## ScIn2N3 [P3m1], -2% biaxial strain in the (0001) plane
DD-RSH-CAM results
computed VBM–CBM gap: 1.64 eV